* substrate-free ZrO2 film 8 cation layers thick, cut parallel to the (112) plane of the tetragonal P42/nmc crystal, 1 adsorbed HCl per face per 37 Å² surface unit cell, indices based on a 3.6 × 3.6 × 5.2 Å unit cell: PBEsol on r2SCAN+rVV10 geometries (remark: not checked against measurements; the bare film is only metastable; it may have no barrier to the lower form; only metastable) average adsorption energy E_ads per HCl molecule, referenced to the clean slab (negative if favourable) -2.338 eV